Simulation summary

At the HSE06 level, a (0 1 0) slab of Ni3Si4 (C2/m, #12) (film 7.2 angstroms in thickness) (remark: doubtful: it includes the strain energy of another functional's geometry) shows a surface formation energy of 1.85 J m⁻².
At the HSE06 level, a (0001) slab of RhPt3Pd3 (R-3, #148) (film 9.0 angstroms in thickness) shows a WF of 5.42 eV.